Computed values

When the conversion of adsorbed cyclopentadiene to surface-bound cyclopentadienyl and atomic hydrogen on the N/Ti-terminated (100) face of TiN is calculated with rev-vdW-DF2, the transition-state C–H bond length for the bond being broken is 1.39 Å, the ν$_{imag}$ of the transition state (magnitude, slab frozen) is 1181 cm-1, the net QTAIM charge on the adsorbate in the transition state is -0.16 e and the zero-point energy contribution to the forward activation barrier is -0.15 eV.
We ran r²SCAN+rVV10 on o-HfO$_2$ (Pca2₁, polar) ((101) film at -3% biaxial strain) (remark: not checked against measurements) and found that its mean static dielectric constant at fixed strain is 19.9, its ε$_⊥$ (static, normal to the film plane, fixed strain) is 21.5, its mean electronic dielectric constant is 4.76, its static dielectric tensor component ε$_{11}$ at fixed strain, with 1 along the long axis a is 18.2, its static dielectric tensor component ε$_{22}$ at constant strain is 19.8 and its static dielectric tensor component ε$_{33}$ at fixed strain, with 3 along the polar axis c is 21.6.